Computed values

Q: What does PBEsol ΔSCF on r2SCAN+rVV10 geometries give for a surface Al atom (bonded to F and 3 O, and to 2 F of the adsorbate; 3.4 Å below the adsorbate-free surface's top heavy atom) beside intact adsorbed SiF4 on amorphous Al2O3 with a surface fluorine density of 7.2 nm⁻² (surface concentration Γ = 0.90 nm⁻²) (remark: its lab check passed, but had no case like this; one small patch, and a learned potential made the glass; the surface is metastable, as it has a lower form; at best metastable, as a reacted form is lower; a bond of the surface opens)?
A: The core-level Al 2p3/2 binding-energy shift (relative to the substrate's own line) is 0.55 eV.

Q: What does RPBE + dilute-defect thermodynamics give for a Ru_Al center in Al3Ru2 (I4/mmm, no. 139) (aluminum site at Wyckoff position 4e) (remark: not checked against measurements; it's magnetic in only some functionals)?
A: The effective formation energy at low temperature (stoichiometric crystal) is 1.79 eV.

Task: estimate the r2SCAN+rVV10 result for an MFM capacitor at 0 V (ferroelectric: tetragonal P4mm PbTiO3 (001), both electrodes: Pt (001)) (17 cation planes thick, ending in PbO, fcc Pt strained to fit the film, abrupt single-domain model, with Ca in place of all the outermost cations at its top interface, polarized away from the top interface, planes counted from the interface that the polarization points away from) (remark: not checked against measurements).
Answer: density of states at the Fermi level in cation plane 13 6.4e-05 per eV per cation, density of states at the Fermi level in cation plane 14 0.00057 per eV per cation, density of states at the Fermi level in cation plane 15 0.0025 per eV per cation, density of states at the Fermi level in cation plane 16 0.010 per eV per cation and density of states at the Fermi level in cation plane 17 0.10 per eV per cation

Task: estimate the ωB97X-D3(BJ) result for the entrance-channel complex of the gas-phase RuF5 + Si2H6 → Ru(SiH3)F4 + SiH3F silylation (spin-3/2 state).
Answer: entropy at 298 K and 1 bar relative to the separated reactants -151.8 J/(mol K), Ru-H distance (additional bond between the two reactants) 1.81 Å, Ru-H Mayer bond order (additional bond between the two reactants) 0.37, total Hirshfeld charge on the first reactant's atoms -0.19 e and net spin population on the first reactant's atoms 3.01

Task: estimate the LAK on r2SCAN geometries result for an In atom (neighbours O at 2.06, 2.12, 2.14 and 2.16 Å; nearest metal Zn at 2.89 Å; 1.74 Å from the defect) with the most spin in its sphere at an O vacancy (charge +1; the missing O was bonded to 1 In, 1 Ga and 1 Zn; nearest metals In at 1.7 Å, Zn at 1.9 Å, Ga at 2.7 Å, Zn at 2.9 Å and Zn at 3.6 Å) in amorphous InGaZnO4 of low density (4.75 g/cm³) (remark: a learned potential made the glass; this form is never the stable one in HSE06).
Answer: net s spin on the atom (in its PAW sphere) 0.071 electrons, net p spin on the atom (in its PAW sphere) 0.073 electrons and net d spin on the atom (in its PAW sphere) 0.013 electrons

Q: What does r2SCAN molecular dynamics give for one impact of a neutral 15 eV He atom on clean (100)-oriented tungsten surface (normally incident, aimed 1.18 Å from one top-layer W atom and 1.79 Å from another, substrate temperature 0 K, depths relative to the highest substrate atom, negative above it) (remark: one trajectory, not a mean)?
A: The kinetic energy of the slab (at 95.6 fs) is 0.44 eV.

Task: estimate the RPBE//rev-vdW-DF2 result for Nb3B4 (Immm, no. 71) (remark: not checked against measurements).
Answer: formation energy -0.79 eV per atom

Task: estimate the rev-vdW-DF2 result for AlI4(ads) → AlI3(ads) + I(ads) on Al3Sc(111) with mixed Al/Sc termination (remark: this method puts whole depositions too far uphill).
Answer: reaction energy (each species adsorbed separately) -1.05 eV